Compound & System & Method & Remark & Result \\
\hline
H-covered Si(001)-2×1, with one C atom just under the site & reaction BH3(g) + H* → BH2* + H2(g) (exchange with a surface group; the two bonds swap partners) at a surface Si atom, 2.36 nm² cell & r2SCAN+rVV10 & - & new B-Si bond length in the product 1.90 Å \\
clean silicon (001) 2×1 surface with one gallium atom in the nearest like top-layer site not bonded to the site & reaction BH3(g) → BH2* + H* (dissociative adsorption) at the two atoms of one dimer (bare Si and bare Si), surface cell area 2.36 nm² & r2SCAN+rVV10 & - & new B-Si bond length in the product 1.94 Å; new H-Si bond length in the product 1.50 Å \\
(111)-oriented Si surface capped with H atoms & reaction BCl3(g) + H* → BCl2* + HCl(g) (exchange with a surface group; the two bonds swap partners) at a surface Si atom, 1.15 nm² surface cell & r2SCAN+rVV10 & - & newly formed B–Si bond distance in the final state 2.02 Å \\
clean Si(001)-2×1, with one Sb atom just under the site & reaction BH3(g) → BH2* + H* (dissociative adsorption) at the two atoms of one dimer (bare Si and bare Si), 2.36 nm² cell & r2SCAN+rVV10 & - & new B-Si bond length in the product 1.94 Å; new H-Si bond length in the product 1.50 Å \\
clean Si0.25Ge0.75(001)-2×1, strained to the lattice of Si (−3.0%) & reaction BH3(g) → BH2* + H* (dissociative adsorption) at the two atoms of one dimer (bare Si and bare Si), 2.36 nm² cell & r2SCAN+rVV10 & one random arrangement of the alloy & new B-Si bond length in the product 1.94 Å; new H-Si bond length in the product 1.50 Å \\
clean Si(001)-(2×1) with a subsurface As atom under the reaction site & reaction BH3(g) → BH2* + H* (dissociative adsorption) at the two atoms of one dimer (bare Si and bare Si), surface cell area 2.36 nm² & r2SCAN+rVV10 & - & new B-Si bond length in the product 1.95 Å; new H-Si bond length in the product 1.50 Å \\